{"formula": "intermetallic SrGa5", "sg": "P6/mmm", "xc": "GGA-PBEsol", "volume per atom [Å3/atom]": 20.3}
{"formula": "intermetallic Pt2Ag3", "sg": "P42/m", "xc": "EAM (force field)", "volume per atom [Å3/atom]": 15.8}
{"formula": "Al3PAs2", "sg": "Imm2", "xc": "GGA-PBEsol", "volume per atom [Å3/atom]": 22.1}
{"formula": "intermetallic Ti2TaMoCo12", "sg": "Fmm2", "xc": "r²SCAN", "remark": "doubtful", "volume per atom [Å3/atom]": 11.9}
{"formula": "intermetallic Ni4In2SnBi5", "sg": "P-42m", "xc": "r²SCAN+rVV10", "volume per atom [Å3/atom]": 22.2}
{"formula": "Pd3Cu", "sg": "P63/mmc", "xc": "BEEF-vdW", "volume per atom [Å3/atom]": 15.0}
{"formula": "ZrTiAs2", "sg": "P-3m1", "xc": "SevenNet-l3i5 (machine-learned potential)", "volume per atom [Å3/atom]": 19.1}
{"formula": "ordered Cd0.5Hg0.5S0.5Se0.5", "sg": "P3m1", "xc": "GGA-PBEsol", "volume per atom [Å3/atom]": 26.7}
{"formula": "intermetallic MnNi6Ga", "sg": "P-6m2", "xc": "PET-OMat-S (machine-learned potential)", "volume per atom [Å3/atom]": 11.3}
{"formula": "Cs2Tl3I4Br", "sg": "C2/m", "xc": "r²SCAN", "volume per atom [Å3/atom]": 48.4}
{"formula": "intermetallic Pt4PdNi5", "sg": "P4/mmm", "xc": "MACE-MPA-0 (machine-learned potential)", "volume per atom [Å3/atom]": 13.4}
{"formula": "RuPt", "sg": "P4/nmm", "xc": "r²SCAN", "volume per atom [Å3/atom]": 14.4}
{"formula": "intermetallic Ti2Pt3Cu3", "sg": "R32", "xc": "EAM (force field)", "volume per atom [Å3/atom]": 14.0}
{"formula": "Tl4Cr2F2ICl5", "sg": "C2/m", "xc": "r²SCAN", "volume per atom [Å3/atom]": 26.3}
{"formula": "Ti4In2C (titanium indium carbide)", "sg": "I41/amd", "xc": "r²SCAN", "volume per atom [Å3/atom]": 16.3}
{"formula": "intermetallic Ca4Mg2CoRh3", "sg": "C2", "xc": "HSE", "remark": "doubtful", "volume per atom [Å3/atom]": 22.0}